DFT results

Tm4CdHgS8 (thulium cadmium mercury sulfide) [No. 216] by MACE-MPA-0 (machine-learned potential) -> incompressibility 61 GPa
Pb5S3Te2 [No. 166] by PET-MAD-S 1.6 (machine-learned potential) -> incompressibility 48 GPa
MgRuO3 [R3c] by MACE-MPA-0 (machine-learned potential) -> incompressibility 174 GPa
GaAl2P3 (gallium aluminum phosphide) [No. 156] by PBEsol -> incompressibility 86 GPa
PtPd3Ge2Si2 [No. 6] by MACE-MPA-0 (machine-learned potential) -> incompressibility 131 GPa
K4BePAs [No. 160] by PBE -> incompressibility 17 GPa
SiGe [Fm-3m] by r2SCAN -> incompressibility 90 GPa
GaAl2B3As6 [No. 8] by PET-OMat-S (machine-learned potential) -> incompressibility 87 GPa
Tl2AlInSe4 [I-42m] by rev-vdW-DF2 -> incompressibility 30 GPa
Ta-Ag-W compound TaAg4W3 [No. 229] by EAM (force field) -> incompressibility 252 GPa
BaSr2Zr2SnO9 [Cmmm] by rigid-ion Morse (force field) -> incompressibility 171 GPa
Si3GeN4O2 [No. 1] by MACE-MPA-0 (machine-learned potential) -> incompressibility 112 GPa
ZrTiPt2Te8 (zirconium titanium platinum telluride) [No. 10] by rev-vdW-DF2 -> incompressibility 39 GPa
InAl2P2As [P3m1] by PBEsol -> incompressibility 74 GPa
Fe2SnSi (iron tin silicide) [No. 187] by PET-OMat-S (machine-learned potential) -> incompressibility 132 GPa
ZrMoN2 [P-6m2] by PET-OMat-S (machine-learned potential) -> incompressibility 276 GPa
Nb2Cr2CN [P4mm] by LDA -> incompressibility 315 GPa
Fe-Pt-Pd-Ni compound Fe2Pt3PdNi2 [No. 65] by SevenNet-0 (machine-learned potential) -> incompressibility 160 GPa
SnSi4C2Ge3 [No. 8] by PET-OMAD-S (machine-learned potential) -> incompressibility 101 GPa
Si4Sn3Ge [No. 6] by PET-OMAD-S (machine-learned potential) -> incompressibility 61 GPa
PbCdTe2 (lead cadmium telluride) [No. 166] by MACE-MPA-0 (machine-learned potential) -> incompressibility 42 GPa
Pt-Pd compound Pt2Pd3 [No. 71] by EAM (force field) -> incompressibility 261 GPa
TaWCN [No. 25] by PBE -> incompressibility 359 GPa
InBNSb [No. 156] by rev-vdW-DF2 -> incompressibility 83 GPa